Computed values

compound & case & method & remark & log10(equilibrium coverage) of the molecularly adsorbed species at 250 °C, as a fraction of sites and with reactions neglected \\
\hline
non-crystalline Si$_{3}$N$_{4}$ with 4.3 surface NH$_{2}$ and 4.3 surface NH per square nanometer & pinacolborane adsorbed, cell footprint 1.16 nm², gas pressure set to 10 Pa & transition-state theory on r2SCAN+rVV10 & not checked against measurements; one patch of a glass that a learned potential made; the slab has a lower form & -6.0 \\
Mo(110) (clean surface) & bis(ethylcyclopentadienyl)ruthenium adsorbed on a full inhibitor layer of 3-hexyne (bound by hexyne → C6H9* + ½ H2; 3.3 per nm²), cell footprint 1.54 nm², gas pressure set to 10 Pa & transition-state theory on rev-vdW-DF2//r2SCAN+rVV10 & not checked against measurements; with estimated vibrations & -8.5 \\